According to r2SCAN+rVV10 on rescaled r2SCAN geometries, He_i migration in titanium disilicide (Cmcm) (remark: not checked against measurements; the barrier within one plane is at rougher settings; reaching this path from the most stable site may cost more) has an activation energy for migration in the (010) plane neglecting zero-point energy of 1.07 eV and an activation energy for migration in the (010) plane including r2SCAN zero-point energy of 1.03 eV.